Simulation summary

zinc-blende SiC, germanium atom occupying a silicon lattice site (GeSi), neutral, 1e20 defects/cm³ | HSE06 (partly with r²SCAN force constants) + T-matrix and Boltzmann transport (remark: the same calculation in r2SCAN missed its lab check) | average mass-only phonon-defect scattering rate at 2 THz: 0.19 ns⁻¹ | average mass-only phonon-defect scattering rate at 3 THz: 1.2 ns⁻¹ | average mass-only phonon-defect scattering rate at 4 THz: 5.6 ns⁻¹ | average mass-only phonon-defect scattering rate at 6 THz: 100 ns⁻¹ | average mass-only phonon-defect scattering rate at 8 THz: 120 ns⁻¹ | average mass-only phonon-defect scattering rate at 12 THz: 50 ns⁻¹
alpha-Ga2O3 (R-3c), Al on Ga's site, neutral, 1e20 defects/cm³ | HSE06 (partly with r²SCAN force constants) + T-matrix and Boltzmann transport (remark: the same calculation in r2SCAN missed its lab check) | average mass-only phonon-defect scattering rate at 1.5 THz: 0.089 ns⁻¹ | average mass-only phonon-defect scattering rate at 2 THz: 0.29 ns⁻¹ | average mass-only phonon-defect scattering rate at 3 THz: 1.6 ns⁻¹ | average mass-only phonon-defect scattering rate at 4 THz: 8.1 ns⁻¹ | average mass-only phonon-defect scattering rate at 6 THz: 33 ns⁻¹ | average mass-only phonon-defect scattering rate at 8 THz: 43 ns⁻¹